Simulation summary

1. wurtzite ZnS doped with 50% Cd on the cation sites, 0 GPa, Zn24Cd24S48 quasirandom supercell, single configuration, one polar domain: r2SCAN meta-GGA (remark: not checked against measurements) piezoelectric strain coefficient d33,f of a laterally clamped film, along c 2.87 pm/V